Computed values

Pb hopping along O-Si⁴⁺-O at a Si(110)/SiO2 interface, model A (around 12: Si-O-Si 131° and 129°) at -0.1% strain; PET-MAD (a learned potential); formation energy relative to the atom in crystalline Si 2.08 eV; energy change in the hop 1.10 eV
P migration along the Si²⁺–O–Si³⁺ bridge at the Si(001)/SiO2 interface (model B, across site 24, Si–O–Si bond angle 152°); r2SCAN (CP2K, relaxed); formation energy relative to the atom in crystalline Si 2.86 eV; energy change in the hop 0.165 eV; migration barrier 0.804 eV